Calculated properties

- HfPt2SSe5 (space group Cm), sheet, 1 layer: PET-OMat-S+D3(BJ) (machine-learned potential) E_form -0.59 eV/atom